Calculated properties

[optB88-vdW] PtPd3Bi8(0001) slab [R-3], 3.9 Å film (remark: doubtful: it includes the strain energy of another functional's geometry): E_surf = 0.40 J/m2